Computed values

Cmcm ZrSi(001) on Fm-3m Ag(111) by r2SCAN+rVV10 -> work of separation W_sep 2.16 J m-2, shortest nearest-neighbour distance across the interface 2.60 Å, work function of ZrSi minus that of Ag -0.909 eV
tetragonal ZnSiAs₂(101) with a tetragonal LaOF(100) overlayer by r2SCAN+rVV10 -> work of separation W_sep 0.764 J m-2, shortest nearest-neighbour distance across the interface 1.91 Å, interface dipole barrier -2.06 eV
monolayer SnS on CoSi2(111) by r2SCAN+rVV10 -> rigid work of separation 0.581 J m-2, interfacial spacing 2.73 Å, contact work function 5.19 eV, vacuum level (VL) shift due to the added sheet -0.728 eV
Pm-3m MgAu(110) on F-43m ZnTe(110) by r2SCAN+rVV10 (remark: this method failed a lab check: work of separation) -> work of separation W_sep 0.670 J m-2
orthorhombic YF₃(010) with a tetragonal Ga₂AsP(112) [zincblende (110)] overlayer by r2SCAN+rVV10 -> work of separation W_sep 0.265 J m-2, shortest nearest-neighbour distance across the interface 1.92 Å, interface dipole barrier 0.257 eV
orthorhombic Sr₃As₄(010) with a rhombohedral Sb₂Te₃(0001) overlayer by r2SCAN+rVV10 -> work of separation W_sep 0.482 J m-2, shortest nearest-neighbour distance across the interface 2.83 Å, interface dipole barrier 1.18 eV
YAlO₃(010) covered by Cr(110) by r2SCAN+rVV10 -> interfacial separation 1.52 Å
R-3m KErS2(10-14) on P-4m2 Ga2AsP(100) [zincblende (110)] by r2SCAN+rVV10 -> work of separation W_sep 0.686 J m-2, shortest nearest-neighbour distance across the interface 2.41 Å, interface dipole barrier -1.34 eV
P21/m Ir4Si5(001) on I-42m Cu2CdGeTe4(001) by r2SCAN+rVV10 (remark: this method failed a lab check: work of separation) -> work of separation W_sep 1.22 J m-2
monoclinic Y₅ZrN₆ (yttrium zirconium nitride) (space group C2/m, monoclinic), (101̄) slab by DFT-r2SCAN -> WF 1.88 eV
cubic ScS(100)/monoclinic BiVO₄(010) interface by r2SCAN+rVV10 with HSE06 band edges (remark: this method failed a lab check: a barrier's change between two metals on one substrate) -> n-SBH 0.208 eV, p-SBH 2.93 eV
hexagonal LaSeF(101̄0)/wurtz-kesterite Ag₂ZnSiS₄(010) interface by r2SCAN+rVV10 with HSE06 band edges -> valence band offset Ev(LaSeF) − Ev(Ag₂ZnSiS₄) 0.379 eV, conduction band offset Ec(LaSeF) − Ec(Ag₂ZnSiS₄) -0.153 eV
F-43m InAs(110) on Fm-3m Rb2TeCl6(110) by r2SCAN+rVV10 with HSE06 band edges -> valence band offset Ev(InAs) − Ev(Rb₂TeCl₆) 2.25 eV, conduction band offset Ec(InAs) − Ec(Rb₂TeCl₆) -0.531 eV
cubic GaAs(110) with a double perovskite Ca₃WO₆(010) overlayer by r2SCAN+rVV10 -> work of separation W_sep 1.25 J m-2, shortest nearest-neighbour distance across the interface 1.88 Å, interface dipole barrier -1.43 eV
Si₁₋ₓGeₓ (x = 0.15625)/Si₀.₅₉₃₇₅Ge₀.₂₈₁₂₅Sn₀.₁₂₅ heterostructure, pseudomorphic on Si(001) by HSE06+SOC -> conduction band offset Ec(Si₀.₅₉₃₇₅Ge₀.₂₈₁₂₅Sn₀.₁₂₅) − Ec(Si₀.₈₄₃₇₅Ge₀.₁₅₆₂₅) 0.0255 eV, valence band offset Ev(Si₀.₈₄₃₇₅Ge₀.₁₅₆₂₅) − Ev(Si₀.₅₉₃₇₅Ge₀.₂₈₁₂₅Sn₀.₁₂₅) -0.551 eV, calculated bandgap of Si₀.₈₄₃₇₅Ge₀.₁₅₆₂₅ 1.00 eV, calculated bandgap of Si₀.₅₉₃₇₅Ge₀.₂₈₁₂₅Sn₀.₁₂₅ 0.475 eV
α-Zn₂SiO₄(112̄0) with a tetragonal TiAl₃(101) overlayer by r2SCAN+rVV10 -> shortest nearest-neighbour distance across the interface 1.81 Å, interface dipole barrier -1.37 eV
monoclinic TiMo₅ intermetallic (space group C2/m, monoclinic), (310) slab by DFT-r2SCAN -> specific surface energy 2.91 J m-2
cubic antiperovskite Ca₃PN(110) with a CsCl-type TmTl(110) overlayer by r2SCAN+rVV10 (remark: this method failed a lab check: work of separation) -> work of separation W_sep 1.28 J m-2
tetragonal Bi₂O₂Se(101) with a trigonal Ag₂F(011̄1) overlayer by r2SCAN+rVV10 (remark: this method failed a lab check: work of separation) -> work of separation W_sep 0.768 J m-2
hexagonal InGaO₃(0001)/trigonal Pr₂O₂S(0001) interface by r2SCAN+rVV10 with HSE06 band edges (remark: 4f levels left out) -> valence band offset Ev(InGaO₃) − Ev(Pr₂O₂S) -1.05 eV, conduction band offset Ec(InGaO₃) − Ec(Pr₂O₂S) -1.63 eV
cubic PbS(111)/cubic GaAs(111)B interface, coincidence cell 3 by r2SCAN+rVV10 with HSE06 band edges -> valence band offset Ev(PbS) − Ev(GaAs) -0.493 eV, conduction band offset Ec(PbS) − Ec(GaAs) -1.35 eV
Amm2 BaTiO3(010) on F-43m CdS(110) by r2SCAN+rVV10 -> work of separation W_sep 1.18 J m-2, shortest nearest-neighbour distance across the interface 2.44 Å, interface dipole barrier -0.869 eV
chalcopyrite silver gallium telluride by r2SCANh -> ΔHf -0.39 eV per atom [experimental value: formation enthalpy -140.2 kJ/mol]
ferroelectric orthorhombic HfO₂(210) with a monoclinic MoO₂(100) overlayer, coincidence cell 2 by r2SCAN+rVV10 (remark: this method failed a lab check: work of separation) -> work of separation W_sep 2.16 J m-2